Calculated properties

* Mn2FePd9 [P4/mmm]: r²SCAN+rVV10 (remark: doubtful: it includes the strain energy of another functional's geometry) energy of formation -0.3 eV per atom
* In2Al4N3Sb3 [P3m1], at 4 GPa: rVV10+SOC volume 19 Å³ per atom
* Cr12Mn11B6 [Fm-3m]: PBE largest spin moment on one atom 2.290 μB
* RhAg4 [I4/m]: SevenNet-0 (machine-learned potential) elastic constant C44 35.94 GPa, highest zone-centre vibration of the computed cell 183.4 cm⁻¹, Poisson's ratio (Hill average) 0.401, longitudinal speed of sound in a polycrystal 3.583 km/s, transverse speed of sound in a polycrystal 1.456 km/s, elastic Debye temperature 190.0 K
* hexagonal indium nitride, biaxially strained by -3% in the (10-10) plane: PBE+D3(BJ) energy relative to the unstrained cell 19.00 meV/atom, mean in-plane stress, positive in tension -6.368 GPa
* Co2NiPtCu4 [P4mm]: revTPSS density of states within about 0.2 eV of the Fermi level 0.675 states/eV per atom, spin polarisation near the Fermi level -50.51 %, largest spin moment on one atom 1.676 μB
* ZrTiN [Cmmm]: PBE lattice constant a 7.031 Å, lattice constant b 7.673 Å, lattice constant c 3.174 Å, density 5.938 g/cm³, mean distance to the nearest neighbour 2.158 Å, shortest distance from N to its first shell of neighbours 2.113 Å
* ZnSiO3 [Pmn21]: optB88-vdW computed smallest direct gap 2.621 eV
* BAs [P63/mmc], -1% biaxial strain in the (0001) plane: r²SCAN+rVV10 lattice constant a 3.334 Å, lattice constant c 7.508 Å, density 3.939 g/cm³, mean distance to the nearest neighbour 1.925 Å, shortest distance from B to its first shell of neighbours 1.925 Å, longest distance from B to its first shell of neighbours 1.925 Å [expt.: unstrained BAs (F-43m): density 5.22 g/cm³]
* PbGe2SiO8 [P2]: SCAN (remark: doubtful) hole mass (harmonic mean over directions) 2.434 m_e
* In3AlSb3As [Pm], +1.2% uniaxial strain along [010]: PBE volume 33 Å³ per atom
* W2Se3Te, sheet, +2.25% uniaxial strain in its plane, at right angles to a shortest lattice vector, other dimensions held: PBE energy relative to the unstrained cell 5.291 meV/atom, uniaxial stress, positive in tension 2.282 N/m